Pb2Bi2Se2S3 [#164]; r2SCAN+rVV10; principal EFG component V_zz at the Se site: -3.85 ×10²¹ V/m²; η_Q(Se): 0.00
Sr2Ca2Bi2O [#139]; r2SCAN+rVV10; principal EFG component V_zz at the O site: 1.66 ×10²¹ V/m²; η_Q(O): 0.00; magnitude of e²qQ/h at the O site: 1.03 MHz; maximum oxygen nuclear quadrupole resonance (NQR) frequency: 0.308 MHz
Sc6MoO12 [#148]; r²SCAN; principal EFG component V_zz at the Sc site: -5.56 ×10²¹ V/m²; η_Q(Sc): 0.53; magnitude of e²qQ/h at the Sc site: 29.6 MHz; maximum scandium nuclear quadrupole resonance (NQR) frequency: 6.15 MHz; principal EFG component V_zz at the Mo site: 4.95 ×10²¹ V/m²; η_Q(Mo): 0.00
Rb2Mo3O9(SeO3) [P63]; r²SCAN; principal EFG component V_zz at the Mo site: 7.82 ×10²¹ V/m²; η_Q(Mo): 0.40; magnitude of e²qQ/h at the Mo site: 4.16 MHz; maximum molybdenum nuclear quadrupole resonance (NQR) frequency: 1.21 MHz; principal EFG component V_zz at the Se site: -37.7 ×10²¹ V/m²; η_Q(Se): 0.00